At the LDA level, AlB3N3P [Cm] shows a formation energy of -0.9 eV per atom.